Formula & Symmetry & Method & Remark & Enthalpy of formation [eV atom⁻¹] \\
\hline
tetragonal Ag$_{6}$O$_{8}$SSi & No. 141 & DFT-LDA & doubtful: it includes the strain energy of another functional's geometry & -1.18 \\